Crystal; System; Functional; Remark; out-of-plane IR intensity per cell [km/mol]
hydroxylated (-111) face of monoclinic-phase HfO₂ with singly coordinated OH at 2.3 nm⁻² and bridging OH at 2.3 nm⁻²; "band of the bend of OH bonded to two Hf (the lower in wavenumber of 2 such; 2 modes per cell) at the reacting site after the step O-H* + MoOCl4 → O-MoOCl3* + HCl, in-plane cell area of 1.3 nm²"; r2SCAN+rVV10; "not checked against measurements; other bonds also changed, which the equation doesn't show; the product may have lower forms; less sure, as it couples to atoms that were held"; 17
amorphous SiO₂ with 4.1 OH/nm²; "band of the torsion of OH bonded to Si (mixed with the motion of the slab's own bonds; skeletal bend at Si bonded to four O; one mode per cell) at the reacting site before the step O-H* + (O)2Hf(C5H5)(NMe2)* → (O)3Hf(C5H5)* + HNMe2 (earlier: HfCp(NMe2)3 binds at O-H and loses NMe2 as HNMe2, then the grafted group loses NMe2 as HNMe2 to another O-H), in-plane cell area of 1.5 nm²"; DFT-PBEsol; "not checked against measurements; one small patch, and a learned potential made the glass; less sure, as it couples to atoms that were held"; 1.8
clean Si(001)-2×1; band of the Ge-H stretch of GeH bonded to Ge and two Si (one mode per cell) at the reacting site after the step Ge2H6(g) → Ge2H5* + H* (at the two atoms of one dimer (bare Ge and bare Ge)), 2.4 nm² cell; DFT-PBEsol; "not checked against measurements; the product may have lower forms"; 13